Cr2(PO4)(P2O7) [#15]
functional: r2SCAN+U
remark: the magnetic order is undecided
maximum local moment m_max: 2.12 μB
spontaneous magnetization: 0.31 T
magnetic energy difference ΔE = E_other − EFM (lowest-energy other order): 4 meV per magnetic atom